{"formula": "γ-CuI", "sg": "F-43m", "xc": "PBE0", "low-frequency dielectric constant": 6.5, "experiment": "static permittivity = 6.5"}